{"compound": "GaAs (gallium(III) arsenide)", "system": "interstitial P atom, net charge -1 e", "method": "DFT (PBEsol)", "remark": "from a small supercell, whose images affect the defect strongly", "separation between phosphorus and its 3rd closest neighbouring gallium atom [angstrom]": 3.00, "spring constant for stretching between phosphorus and the 3rd closest gallium atom [eV/Å²]": 0.9, "2nd shortest P-As interatomic distance around P [angstrom]": 3.05, "bond-stretching force constant between phosphorus and its 2nd closest arsenic atom [eV/Å²]": 1.3, "separation between phosphorus and its 3rd closest neighbouring arsenic atom [angstrom]": 3.21, "spring constant for stretching between phosphorus and the 3rd closest arsenic atom [eV/Å²]": 1.2}